Calculated properties

Formula, Symmetry, System, Functional, Result, expt.
orthorhombic CsNdCuTe3, No. 63, -, DFT (r2SCAN), theoretical density 5.40 g/cm^3; E_compound − E_competing phases 59 meV atom⁻¹; density of states at the Fermi level 0.77 per eV per atom, -
monoclinic Ag2CdSiSeS3, No. 8, -, DFT (r2SCAN), theoretical density 4.79 g/cm^3; E_compound − E_competing phases 25 meV atom⁻¹; crystal binding energy relative to isolated atoms 3.39 eV/atom, -
cubic YMn7O12, No. 204, -, DFT (r2SCAN), theoretical density 5.45 g/cm^3; E_compound − E_competing phases 45 meV atom⁻¹; crystal binding energy relative to isolated atoms 5.34 eV/atom; density of states at the Fermi level 0.16 per eV per atom, -
monoclinic Hf2Pd3Zn, No. 12, -, DFT (r2SCAN), theoretical density 12.14 g/cm^3; crystal binding energy relative to isolated atoms 5.07 eV/atom; density of states at the Fermi level 0.554 per eV per atom, -
tetragonal AgBe2AlTe4, No. 82, -, r2SCAN+rVV10, theoretical density 5.30 g/cm^3; E_compound − E_competing phases 30 meV atom⁻¹; crystal binding energy relative to isolated atoms 3.49 eV/atom, -
trigonal Fe2Co3Ga, No. 164, -, DFT (r2SCAN), theoretical density 8.69 g/cm^3; E_compound − E_competing phases 5 meV atom⁻¹; crystal binding energy relative to isolated atoms 4.62 eV/atom; density of states at the Fermi level 0.19 per eV per atom, -
tetragonal Ti5ZnSb2, No. 140, -, DFT (r2SCAN), theoretical density 6.48 g/cm^3; E_compound − E_competing phases -11 meV atom⁻¹; crystal binding energy relative to isolated atoms 4.25 eV/atom; density of states at the Fermi level 0.69 per eV per atom, -
NbZnGa2, P4/mmm, -, r2SCAN+rVV10, theoretical density 8.15 g/cm^3; crystal binding energy relative to isolated atoms 3.88 eV/atom; density of states at the Fermi level 0.41 per eV per atom, -
Mg23Zn8ReTe32, P-42m, -, r2SCAN+rVV10, theoretical density 4.34 g/cm^3; E_compound − E_competing phases 74 meV atom⁻¹; crystal binding energy relative to isolated atoms 3.04 eV/atom; density of states at the Fermi level 0.00 per eV per atom, -
spinel ZnGa2O4, No. 227, nonmagnetic calculation, r2SCAN+U+rVV10, theoretical density 6.23 g/cm^3, ZnGa2O4 (Fd-3m): density 6.1544 g/cm³
HfTa3C2, P3m1, -, DFT (r2SCAN), theoretical density 14.40 g/cm^3; E_compound − E_competing phases 40 meV atom⁻¹; crystal binding energy relative to isolated atoms 8.26 eV/atom; density of states at the Fermi level 0.47 per eV per atom, -
cubic CaAu2In, No. 225, -, r2SCAN+rVV10, theoretical density 10.93 g/cm^3; crystal binding energy relative to isolated atoms 3.75 eV/atom; density of states at the Fermi level 0.35 per eV per atom, -
orthorhombic TaPt2, No. 71, -, DFT (r2SCAN), theoretical density 20.01 g/cm^3; E_compound − E_competing phases 17 meV atom⁻¹; crystal binding energy relative to isolated atoms 7.24 eV/atom; density of states at the Fermi level 0.50 per eV per atom, -
LiGa3As2Te2, P-4m2, -, r2SCAN+rVV10, theoretical density 5.04 g/cm^3; E_compound − E_competing phases 25 meV atom⁻¹; crystal binding energy relative to isolated atoms 3.28 eV/atom, -
orthorhombic Zr3NiB3, No. 63, -, DFT (r2SCAN), theoretical density 6.73 g/cm^3; E_compound − E_competing phases 188 meV atom⁻¹; crystal binding energy relative to isolated atoms 6.38 eV/atom; density of states at the Fermi level 0.63 per eV per atom, -
HfPd3, Pm-3m, -, DFT (r2SCAN), theoretical density 13.10 g/cm^3; E_compound − E_competing phases 16 meV atom⁻¹; crystal binding energy relative to isolated atoms 5.53 eV/atom; density of states at the Fermi level 0.13 per eV per atom, -
cubic MgGe64, No. 215, -, r2SCAN+rVV10, theoretical density 5.27 g/cm^3; E_compound − E_competing phases 43 meV atom⁻¹; crystal binding energy relative to isolated atoms 3.99 eV/atom; density of states at the Fermi level 0.18 per eV per atom, -
Sr7CrTi6Ir2O24, Cm, -, hybrid DFT (HSE06), theoretical density 5.99 g/cm^3; E_compound − E_competing phases 59 meV atom⁻¹, -
orthorhombic YFe2GaC, No. 63, -, DFT (r2SCAN), theoretical density 6.56 g/cm^3; E_compound − E_competing phases 54 meV atom⁻¹; crystal binding energy relative to isolated atoms 5.08 eV/atom; density of states at the Fermi level 0.42 per eV per atom, -
hexagonal LuYO3, No. 194, -, DFT (r2SCAN), theoretical density 7.08 g/cm^3; E_compound − E_competing phases 75 meV atom⁻¹; crystal binding energy relative to isolated atoms 7.18 eV/atom, -
monoclinic Sr3(PO4)2, No. 15, -, DFT (r2SCAN), theoretical density 3.95 g/cm^3; E_compound − E_competing phases 29 meV atom⁻¹; crystal binding energy relative to isolated atoms 5.82 eV/atom, "Sr3(PO4)2 (trigonal, R-3m): density 4.53 g/cm³"
monoclinic Al2Te2Se, No. 9, -, r2SCAN+rVV10, theoretical density 4.31 g/cm^3; E_compound − E_competing phases 19 meV atom⁻¹; crystal binding energy relative to isolated atoms 3.71 eV/atom, -
monoclinic BaPm2F8, No. 12, -, r2SCAN+rVV10, theoretical density 5.93 g/cm^3, -
tetragonal Zn3BeS4, No. 121, -, DFT (r2SCAN), theoretical density 3.80 g/cm^3; E_compound − E_competing phases 11 meV atom⁻¹; crystal binding energy relative to isolated atoms 3.52 eV/atom, -